monoclinic Sr2LaTaO6 (strontium lanthanum tantalum oxide) [C2/m, monoclinic] / r2SCAN meta-GGA / hole mass (harmonic mean over directions) 3.226 m_e / shear modulus (Hill average) 49.01 GPa / Young's modulus (Hill average) 131.2 GPa / Poisson's ratio (Hill average) 0.338 / longitudinal speed of sound in a polycrystal 5.574 km/s / transverse speed of sound in a polycrystal 2.756 km/s
monoclinic Y-Ag-Al compound Y3Ag3Al8 [C2/m, monoclinic] / HSE06 hybrid DFT / density of states within about 0.4 eV of the Fermi level 0.284 states/eV per atom
monoclinic Nb-V-W compound NbV7W6 [Pm, monoclinic] / DFT (PBEsol) / density of states within about 0.4 eV of the Fermi level 0.975 states/eV per atom / energy of mixing from V4W3 and Nb4W3 in the R-3m structure 13.04 meV/atom
hexagonal LiNaCO3 [P-62m, hexagonal], N_{O} defect (5-fold site), sublattice concentration 1/18 / PBEsol+D3 (remark: doubtful: it includes the strain energy of another functional's geometry) / substitution energy 4.11 eV
tetragonal Ta-Ru-Al compound Ta3Ru4Al [P4/mmm, tetragonal], Ge_{Al} defect, sublattice concentration 1/4 / AM05 (remark: doubtful: it includes the strain energy of another functional's geometry) / substitution energy 1.01 eV
HgIn4P4S [R3m] / r2SCAN meta-GGA / lattice constant a 4.176 Å / lattice constant c 51.27 Å
monoclinic Si2SSe3 [Cm, monoclinic] / r2SCAN+D4 / calculated widest gap near the Fermi level 2.343 eV / calculated gap between filled and empty levels 2.343 eV
TiCr2 [Fd-3m] / r2SCAN meta-GGA / lattice constant a 6.809 Å / density 6.391 g/cm³ / mean distance to the nearest neighbour 2.546 Å / mean distance from Ti to its 16 nearest neighbours 2.854 Å [experiment: a = 6.94 Å (face-centred cubic, low-temperature form)]
orthorhombic SrCa2Te3 (strontium calcium telluride) [Immm, orthorhombic], (0 0 1) face, film thickness 20.4 Å / HSE06 hybrid DFT / electron affinity 2.82 eV
CuGeAsTe [R3m], neutral As interstitial, 28-atom cell, from the pure elements / PET-OMat-S (machine-learned potential) / formation energy 1.46 eV
orthorhombic Sr2CdO3 (strontium cadmium oxide) [Immm, orthorhombic], (0 1 0) face, film thickness 10.1 Å / HSE06 hybrid DFT / calculated smallest direct gap 3.259 eV
cubic Ti6AlSnC2 (titanium aluminum tin carbide) [Fm-3m, cubic] / MACE-MPA-0 (machine-learned potential) / shear modulus (Hill average) 78.73 GPa / Young's modulus (Hill average) 200.4 GPa / highest zone-centre vibration of the computed cell 569.9 cm⁻¹ / energy of mixing from Ti3AlC and Ti3SnC in the Pm-3m structure -5.030 meV/atom / Poisson's ratio (Hill average) 0.273 / longitudinal speed of sound in a polycrystal 6.980 km/s
monoclinic Fe-Pt-Pd-Ni compound Fe4Pt2Pd5Ni5 [Cm, monoclinic] / HSE06 hybrid DFT (remark: doubtful: it includes the strain energy of another functional's geometry) / formation energy -0.36 eV/atom
triclinic Co-Ni-Pt-Cu compound Co2NiPt7Cu6 [P1, triclinic] / HSE06 hybrid DFT (remark: doubtful: it includes the strain energy of another functional's geometry) / formation energy -0.17 eV/atom
rhombohedral Sn5Si2Ge7 [R3m, rhombohedral], neutral V_{Sn} defect (site 5 of 5), 42-atom cell, μi = μi(pure element) / PET-OMat-S (machine-learned potential) (remark: doubtful: a label or description may not fit the structure that was computed) / formation energy -0.14 eV
Heusler AlCo2Ti, Ga_{Al} defect, sublattice concentration 1/8 / r2SCAN meta-GGA / density of states within about 0.4 eV of the Fermi level 0.357 states/eV per atom / spin polarisation near the Fermi level 80.87 % / net spin moment of the cell 8 μB / largest spin moment on one atom 0.828 μB
Nb4TeS5 [Cm] / DFT (PBEsol) / mean distance from Te to its 4 nearest neighbours 2.748 Å / mean distance from S to its 4 nearest neighbours 2.515 Å
Ag5Cu [P4/mmm], (110) surface, 8.1 Å film / HISS / calculated band gap 0.00 eV
MgOsO4, (010) film, about 13 Å thick ({110} on the underlying tetragonal axes), with Se for the outermost O / TASK / density of states within about 0.2 eV of the Fermi level 0.267 states/eV per atom / spin polarisation near the Fermi level 51.59 %
AgTl2VCl6 (silver thallium vanadium chloride), (10-10) surface slab, approximately 12 Å thick, indexed in the ordered unit cell, with F on the outermost Cl sites / DFT (PBEsol) / density of states within about 0.2 eV of the Fermi level 0.540 states/eV per atom / spin polarisation near the Fermi level 100 % / largest spin moment on one atom 1.478 μB
NiSe2 (nickel selenide), Br_{Se} defect in a sheet, with 3.12% bromine / DFT (PBEsol) (remark: doubtful) / net spin moment of the cell 0.500 μB / largest spin moment on one atom 0.087 μB
Hf3PtS8 (hafnium platinum sulfide), neutral V_{S} defect (site 1 of 4) in a sheet, 36-atom cell, μi = μi(pure element) / r2SCAN+SOC (remark: doubtful: it includes the strain energy of another functional's geometry) / formation energy 1.97 eV
AgNO3 [P21212], (001) surface, 15.3 Å film / HSEsol / electron affinity 3.79 eV
monoclinic Pb4S2SeTe [Pm, monoclinic], neutral V_{Te} defect, periodic cell with 32 atoms / rVV10 / calculated gap between filled and empty levels 0.000 eV